First-principles data

Compound	Case	Theory	Remark	N 1s core-level binding energy relative to EF (calibrated against one experimental peak) [eV]
clean (100) surface of copper	N atom (in C6H18N3Ti; bonded to 2 C and Ti, and to Cu of the surface) of the adsorbed product of the step Ti(NMe2)4 → Ti(NMe2)3* + NMe2*, coverage 0.99 per nm²	RPBE ΔSCF on r2SCAN+rVV10 geometries	its lab check passed, but had no case like this; the product may have lower forms	398.52